{"formula": "Ca2Pd4GaSn3", "sg": "P-4m2, No. 115", "xc": "r2SCAN meta-GGA", "mean Bader charge on calcium atoms [e]": 1.45, "mean Bader charge on palladium atoms [e]": -0.91, "mean Bader charge on gallium atoms [e]": 0.20, "mean Bader charge on tin atoms [e]": 0.18}
{"formula": "NaCl-type terbium phosphide", "xc": "r2SCAN meta-GGA", "mean Bader charge on terbium atoms [e]": 1.76, "mean Bader charge on phosphorus atoms [e]": -1.76}